compound  symmetry  theory  atomic volume [Å^3/atom]
orthorhombic PtPd$_{3}$  Cmmm  DFT (LDA)  14